MgZnO2 (Pmc21) with Ta on 6.25% of the Mg sites (1.3×10²¹ cm⁻³) (ordered alloy, periodic array of neutral dopants, at the undoped r2SCAN lattice, site symmetry 1, no spin-orbit coupling) was studied in TASK on r²SCAN geometries (remark: not checked against measurements; another form is close in energy, and other methods may prefer it), where its mean energy of the Ta d level in the conduction band (above the valence band edge) equals 5.52 eV, its bottom of the Ta d level in the conduction band (above the valence band edge) equals 5.11 eV, its top of the Ta d level in the conduction band (above the valence band edge) equals 6.05 eV, its filling of the Ta d level in the conduction band equals 0.0 % and its share on Ta of the Ta d level in the conduction band equals 58 %.
Within LAK on r²SCAN geometries, ZnO (space group P63mc) doped with 2.6×10²¹ cm⁻³ Ta (6.25% of the Zn sublattice) (q = 0 dopants in a periodic supercell, undoped-host r2SCAN lattice parameters, 1 site symmetry, scalar-relativistic) (remark: not checked against measurements; the host is distorted throughout the cell; another form is close in energy, and other methods may prefer it; its carriers are neither clearly free nor bound) is found to have a mean energy of the Ta d level in the conduction band (above the valence band edge) of 4.55 eV, a bottom of the Ta d level in the conduction band (above the valence band edge) of 3.58 eV, a top of the Ta d level in the conduction band (above the valence band edge) of 5.52 eV, a filling of the Ta d level in the conduction band of 0.0 % and a share on Ta of the Ta d level in the conduction band of 51 %.